DFT results

Calculations on the (001) facet of CaY4Ag5 in P4/mmm, no. 123 (Ca termination above Ag and, on the other side, Ag termination above Y) with r²SCAN yield a mean surface energy of 0.95 J/m² and a mean tensile surface stress averaged over directions of 0.4 N/m.
Calculations on the (021) surface of Cu2TeS3 in Cc (ending in half a plane of S over Cu and S and, on the other side, ending in half a plane of S over Cu) with r²SCAN yield a mean surface energy of 0.27 J/m² and a mean tensile surface stress averaged over directions of 0.1 N/m.
With r2SCAN+U, we obtain for the (110) facet of MgGaMoO4 in Imma, no. 74 (a half layer of Ga termination above MgMoO4) a mean surface energy of 1.62 J/m², a filled surface states above valence top of 0.58 eV, an empty surface states below conduction bottom of 0.98 eV and a mean tensile surface stress averaged over directions of 0.8 N/m.
With r²SCAN, we obtain for the (101) facet of Ni2O(PO4) in I41/amd, no. 141 (a half layer of O termination above O and 3 Ni and, on the other side, a half layer of O termination above 3 O) a mean surface energy of 1.62 J/m² and a mean tensile surface stress averaged over directions of 1.2 N/m.
With r²SCAN, we obtain for the (10-10) facet of Au2NbVS4 in P-6m2, no. 187 (Nb termination above Au2S4 and, on the other side, V termination above Au2S4) a mean surface energy of 0.93 J/m² and a mean tensile surface stress averaged over directions of -0.1 N/m.
Calculations on the (111) facet of half-Heusler MgAuSn in F-43m, no. 216 (Sn termination above Au and, on the other side, Mg termination above Au) with r²SCAN yield a mean surface energy of 0.85 J/m² and a mean tensile surface stress averaged over directions of -0.7 N/m.
Calculations on the (111) facet of B2 cobalt aluminide in Pm-3m, no. 221 (Co termination above Al and, on the other side, Al termination above Co) with r²SCAN yield a mean surface energy of 2.85 J/m² and a mean tensile surface stress averaged over directions of 1.3 N/m.
With r²SCAN, we obtain for the (101) facet of Ti3Mn2In in P4/mmm, no. 123 (Ti termination above TiIn and, on the other side, Mn termination above Mn) a mean surface energy of 2.38 J/m² and a mean tensile surface stress averaged over directions of 2.2 N/m.
With r2SCAN+rVV10, we obtain for the (10-1) facet of CrTi2S6 in C2/m, no. 12 (S termination above S, Cr and S and, on the other side, S termination above S, Ti and S) a mean surface energy of 0.40 J/m² and a mean tensile surface stress averaged over directions of 0.2 N/m.
Calculations on the (11-23) surface of ScRh3Si7 in R-3c (ending in Sc over Si and, on the other side, ending in Si over Si and 2 Si) with r²SCAN yield a mean surface energy of 1.44 J/m² and a mean tensile surface stress averaged over directions of 1.8 N/m.
With r²SCAN, we obtain for the (110) surface of Ca5Mg4Rh4 in I4/m (ending in Ca over Ca and Rh and, on the other side, ending in Ca over Rh) a mean surface energy of 0.86 J/m² and a mean tensile surface stress averaged over directions of 0.9 N/m.
Calculations on the (11-2) surface of ScAgAu3 in Cm (ending in ScAgAu3 over ScAgAu3) with r²SCAN yield a mean surface energy of 1.19 J/m² and a mean tensile surface stress averaged over directions of 2.2 N/m.